Simulation summary

TASK on r2SCAN geometries predicts that hexagonal AlN (P63mc) with Te substituting for 6.25% of the N atoms (3.0×10²¹ cm⁻³) (non-SOC calculation, ordered array of neutral impurities, host at its undoped r2SCAN lattice constants) (remark: not checked against measurements; the structure may be peculiar to so small a cell) has a mean energy of the minority-spin Te p level in the valence band (above the valence band edge) of -0.080 eV, a bottom of the minority-spin Te p level in the valence band (above the valence band edge) of -0.62 eV, a top of the minority-spin Te p level in the valence band (above the valence band edge) of 0.25 eV, a filling of the minority-spin Te p level in the valence band of 100 % and a share on Te of the minority-spin Te p level in the valence band of 41 %.